Calculated properties

| Compound | Space group | Case | Functional | Remark | Result |
|---|---|---|---|---|---|
| the reaction TaCp(CO)4* → TaCp(CO)3* + CO* on Al-terminated Al3Ta(110) | - | - | optB88-vdW//rev-vdW-DF2 | the same calculation in rev-vdW-DF2 missed its lab check | forward activation barrier from the adsorbed reactant 0.21 eV; TS energy vs. gas-phase reactant -0.68 eV |
| bare Ir(111) surface | - | N atom (bonded to 2 C and Sn, and to Ir of the surface; one of 2 alike) of intact adsorbed Sn(NMe2)4, θ = 0.98 nm⁻² | r2SCAN ΔSCF on r2SCAN+rVV10 geometries | not checked against measurements; partly dissociated, with a bond stretched by over 18%; at best metastable, as a reacted form is lower | Fermi-referenced nitrogen 1s binding energy plus the adsorbate-free surface's work function, minus the 1s binding energy of nitrogen bonded to 2 C and Sn in gaseous Sn(NMe2)4 -0.13 eV; initial-state contribution to the N 1s core-level shift relative to N bonded to 2 C and Sn in gas-phase Sn(NMe2)4, after adding the work function of the adsorbate-free surface 2.47 eV; final-state (screening) part of the N 1s shift (relative to N bonded to 2 C and Sn in gaseous Sn(NMe2)4, after adding the adsorbate-free surface's work function) -2.60 eV |
| clean (100) surface of TiN | - | reaction W(CO)6 → W(CO)5* + CO* at a full inhibitor layer of butanethiol (bound by BuSH → C4H9S* + ½ H2; 5.6 per nm²), less one molecule per cell,, cell footprint 1.78 nm² | rev-vdW-DF2//r2SCAN+rVV10 | not checked against measurements; a structure isn't fully relaxed; an unconfirmed saddle; the reference layer relaxed to a lower form | activation energy from the adsorbed state 3.07 eV |
| AlRh | Pm-3m, No. 221 | C_i center | r²SCAN | - | relaxation volume V_rel calculated with a supercell of 216 lattice sites 11.8 Å3; shortest defect–Al distance 1.85 Å; Bader charge of the C defect atom -1.77 e |
| BH3* + Cl* -> BH2* + HCl* on Mo (321) | - | - | harmonic transition-state theory on optB88-vdW//rev-vdW-DF2 | the same calculation in rev-vdW-DF2 missed its lab check on barriers; the barrier may be too low, as DFT didn't follow the whole path | base-10 logarithm of the per-site forward rate constant in s⁻¹ at 200 °C and unit coverages -15.7; base-10 logarithm of the per-site forward rate constant in s⁻¹ at 300 °C and unit coverages -10.3; base-10 logarithm of the per-site forward rate constant in s⁻¹ at 400 °C and unit coverages -6.5; log10 of the reverse reaction rate per site in s⁻¹ at unit coverages and 300 °C 7.6 |
| reaction Mo((CH3)3CNH)(NH3)* → Mo((CH3)3CN)(NH3)* + H* on Mo/N-terminated β-Mo2N(001) | - | - | optB88-vdW//rev-vdW-DF2 | the same calculation in rev-vdW-DF2 missed its lab check; the program warned about an electronic state; the barrier may be too low, as DFT didn't follow the whole path | forward activation barrier from the adsorbed reactant 1.15 eV |
| amorphous oxide with a metal composition of In:Ga:Zn = 1:3:6 | - | Ga atom (bonded to 4 O; 3.96 Å from the defect) at an O vacancy holding one H (charge -1; as H on metal; the missing O was bonded to 1 Ga and 3 Zn; nearest metals Zn at 1.4 Å, Zn at 1.4 Å, Zn at 1.6 Å, Zn at 3.4 Å and Zn at 3.4 Å) | r²SCAN | not checked against measurements; a learned potential made the glass; metals trap two of the electrons, and in HSE06 such forms are almost never as stable as charge +1; without the cell's charged background, about 0.2 eV higher per unit of positive charge; with the core hole its sign may differ | Ga 1s XPS binding energy shift (initial-state approximation) referenced to the mean of all Ga sites in the defect-free film -0.04 eV; ΔEB(Ga 1s, initial state) with respect to the same site in the defect-free cell -0.03 eV |
| gaseous NEt⁺ | - | doublet, rearranged, cation of: ethylnitrene | ωB97X-D3(BJ) | - | zero-point vibrational energy 1.790 eV; lowest harmonic wavenumber ν̃_min 131 cm-1; ω_max (harmonic) 3182 cm-1 |
| reaction Ru(acac)3* → Ru(CH3C(O)CHC(CH2)O)(acac)2* + H* on Ru(0001) precovered with 0.6 acac per nm² | - | 1.59 nm² cell, acac: acetylacetonate | harmonic transition-state theory on optB88-vdW//rev-vdW-DF2 | the same calculation in rev-vdW-DF2 missed its lab check on clean surfaces' barriers; may be too fast, as any rise to the separated fragments isn't counted | log10(k1/s⁻¹), forward step, T = 200 °C 11.4; log10(k1/s⁻¹), forward step, T = 300 °C 11.7; log10(k1/s⁻¹), forward step, T = 400 °C 11.9 |
| gas-phase dissociative electron attachment e⁻ + GeH2(NHMe2) → GeH(NHMe2) + H⁻ | - | - | B2GP-PLYP-D3(BJ)//ωB97X-D3(BJ) | not checked against measurements | 0 K thermochemical threshold energy 2.45 eV |
| amorphous SiCN:H dielectric whose H atomic fraction is 39% (represented by Si36N22C28H54) | - | one N2 molecule, at the migration bottleneck of one glass model, centred 1.94 Å from the nearest atom before gas insertion, tightest contact 2.20 Å from guest N to host H | PBE0-D3(BJ) on r2SCAN+rVV10 geometries | not checked against measurements; the glass is a bond-switching model; a lower path may be missing | bottleneck energy of the easiest permeation path through the glass, relative to the permeant in vacuum 0.46 eV; Ea for diffusion (highest transition state on the easiest route through the glass vs. the most stable site) 0.60 eV |
| a (110) superlattice of perovskite SrTiO3 and BaTiO3 | - | 1 and 1 cation planes in turn, stress-free, space group Pm, pseudocubic axes a ≤ b, single domain at 0 K and fixed strain | LDA | the same calculation in r2SCAN+rVV10 missed its lab check; the cell is polar, so this may be a frozen ferroelectric's response; omits the quantum motion that keeps real SrTiO3 non-polar | average total (electronic + ionic) dielectric constant 334; static k value (out of plane) 122; static relative permittivity along the a axis 167; static dielectric constant along b 167; static dielectric constant along c 670 |
| an extra Li atom in densified amorphous SiO2 | - | charge 0, mean over cells | r²SCAN | the glass is a bond-switching model; charge or spin leaves the guest in some cells | Q_Bader(Li) at the initial minimum of the migration path 0.91 e; total spin magnetic moment at the initial NEB endpoint 1 Bohr magnetons; dNN(Li) in the initial state of migration 1.86 Å; strain energy of the glass in the initial state of migration 3.30 eV |
| the gas-phase dissociative electron attachment e⁻ + SbOBr2 → SbBr2⁻ + O | - | - | CCSD(T)//ωB97X-D3(BJ) | not checked against measurements; a ground state's spin is unsure | 0 K thermochemical threshold energy 0.92 eV |
| Pd adatom on monolayer 1H-MoS2 (free-standing, one S vacancy in the upper face) under 4% biaxial tension | - | at the first-order saddle point of the penetration path | r2SCAN+rVV10 | - | sheet deformation energy 3.34 eV |
| GaN:Se (P6₃mc) with [Se] = 9.2×10²⁰ cm⁻³ (2.08% of N sites) | - | neutral dopants on a regular lattice, r2SCAN cell of the dopant-free crystal, SOC off | TASK on r2SCAN geometries | the same calculation in HSE06 missed its lab check | calculated doping-induced change in the separation of the host-like conduction and valence band edges -0.022 eV |
| aqueous cleavage of the Si-Si bond of SiH2(OH)-SiH2CH3 (a cluster model of carbon-doped silicon) by water | - | in neat water with 3 additional explicit waters, direct route without adduct formation | ωB97M-V/SMD//B3LYP-D4 | this method missed its lab check; the change with temperature is unreliable | Gibbs free energy barrier at 80 °C (largest rise from the reactants or any preceding minimum) 138.4 kJ/mol; log₁₀(k_TST/s⁻¹) per bond (pure H₂O, 80 °C) -7.6; Gibbs free energy barrier at 160 °C (largest rise from the reactants or any preceding minimum) 150.8 kJ/mol; log₁₀(k_TST/s⁻¹) per bond (pure H₂O, 160 °C) -5.2 |
| (Zn, Hf)-codoped w-AlN with Zn on 8.33% and Hf on 8.33% of cation sites | - | (0001) layer biaxially strained by -1%, one Al40Zn4Hf4N48 quasirandom cell, no configurational averaging | LDA | the same calculation in r2SCAN+rVV10 missed its lab check | ε∞ perpendicular to c 4.93; extraordinary component of the high-frequency dielectric tensor, E ∥ c 5.27 |
| the aqueous equilibrium [Ga(C6H4O2)(H2O)4]⁺ + C6H4O2²⁻ ⇌ [Ga(C6H4O2)2(H2O)]⁻ + 3 H2O | - | ligand, in any protonation state: catecholate | r2SCAN-D4/SMD//B3LYP-D4 with 12 explicit outer waters | the same calculation in ωB97M-V/SMD missed its lab check; the method's mean absolute error on like measurements is 1.9 log units | log10 of the association constant at 25 °C 15.0 |
| gas-phase dissociation SiMe2Cl2⁺ → SiMe2Cl + Cl⁺ | - | - | ωB97M-V//ωB97X-D3(BJ) | not checked against measurements | energy change on dissociation at 0 K 7.78 eV |
| CHC on O-precovered Rh(111) (13.9 O/nm²) | - | 1.01 nm² of surface per periodic cell | rev-vdW-DF2 | - | net Bader charge of the adsorbate -0.17 e; adsorption-induced work function change -0.65 eV; highest harmonic wavenumber of the adsorbate 3340 cm-1 |
| alpha-quartz SiO2 | P3221 | interstitial F next to interstitial H, charge +1, spin 1/2, about C1 symmetry | HSE | HSE06, which gave the structure, may spread the hole too far | summed spin population Σρ(F) 0.14 electrons; summed spin population Σρ(H) 0.00 electrons; summed spin population Σρ(O) 0.88 electrons; summed spin population Σρ(Si) -0.02 electrons |
| Si | - | interstitial nickel (Ni_i) diffusion, path: the lowest for long-range travel, charge 0 | r²SCAN | a rival form or path lies close; this method missed its lab check | migration barrier at a hydrostatic volumetric strain of -1.5% 0.100 eV; migration barrier at a hydrostatic volumetric strain of +1.5% 0.175 eV; migration energy at -2% biaxial strain in the (001) plane for the most favorable orientation 0.059 eV; migration energy at +2% biaxial strain in the (001) plane for the most favorable orientation 0.183 eV; migration energy at -1% strain under uniaxial stress along [110], most favorable orientation 0.121 eV; migration energy at +1% strain under uniaxial stress along [110], most favorable orientation 0.157 eV |
| gas-phase reaction Se(iPr)2 → SeH(iPr) + propene | - | - | PBE0-D3(BJ) | not checked against measurements | ΔH_rxn at 298 K 98.1 kJ/mol; ΔS_rxn at 298 K and 1 bar 189 J/(mol K) |
| [Ce(HO2)(H2O)7]3+ + HO2- = [Ce(HO2)2(H2O)5]2+ + 2 H2O (aqueous) | - | ligand, in any protonation state: peroxide | PBE0-D3(BJ)/SMD//B3LYP-D4 with 12 explicit outer waters | the same calculation in ωB97M-V/SMD missed its lab check; the method's mean absolute error on like measurements is 2.2 log units | log10 of the association constant at 25 °C 13.6 |
| 4H-SiC | - | Cu_Si center, substitutional site 2b, coordination number 4 with C ligands, mean bond length at the site 1.89 Å | DD-RSH-CAM | this method missed its lab check | highest thermodynamically stable charge state 1 e; minimum stable charge state -2 e |
| [Ti(C2H3O3)(OH)3(H2O)] in aqueous solution | - | distorted octahedral, singlet, ligand bound by 1 alcohol OH and 1 carboxyl O, protonated at coordinated alcohol O; ligand, in any protonation state: glycolate | ωB97M-V/SMD//B3LYP-D4 with no outer waters | - | Ti charge in Knizia's intrinsic atomic orbital scheme 1.48 e; intrinsic atomic orbital charge on the glycolate ligand -0.50 e; average net charge per OH⁻ ligand from IAO population analysis -0.37 e; aqua ligand charge (IAO) 0.14 e; intrinsic atomic orbital (IAO) charge of the most positive hydrogen 0.435 e |
| an isolated pair of neutral K and La atoms | - | lowest electronic state found, classical scattering by the repulsive part of the potential, by centre-of-mass energy | scalar-relativistic CCSD(T) | not checked against measurements; less sure, as one determinant describes the pair poorly | momentum-transfer cross section at 3000 eV 0.725 Å² |
| gas-phase reaction Si(CH3)3(N(CH3)2) → Si(CH2)(CH3)(N(CH3)2) + CH4 | - | - | ωB97M-V//PBE0-D3(BJ) | this method missed its lab check on main-group barriers | ΔH‡(298 K), single step 345.4 kJ/mol |
| free pair of neutral tantalum atoms | - | lowest state identified, spin-unrestricted SCF | scalar-relativistic r2SCAN | - | Nα − Nβ at R = 1 Å 0.00; Nα − Nβ at R = 1.1 Å 0.00; Nα − Nβ at R = 1.2 Å 0.00; Nα − Nβ at R = 1.3 Å 0.00; Nα − Nβ at R = 1.4 Å 0.00; Nα − Nβ at R = 1.5 Å 0.00 |
| wurtzite AlN | P63mc | vacancy of N next to interstitial H, charge 0, Cs symmetry, local vibrational mode: the highest of 3, an asymmetric Al-H-Al stretch | r²SCAN | rough, as the stretch pulls hard on its neighbours | ω_harm 2210 cm-1; ω_harm (defect H → D) 1575 cm-1 |
| Ca+Hf co-substituted AlN in the zinc blende structure (cation site fractions: Ca 25%, Hf 25%) | - | fully relaxed, single Al24Ca12Hf12N48 SQS | r²SCAN | not checked against measurements | total energy difference with respect to the wurtzite phase 141.5 meV per formula unit |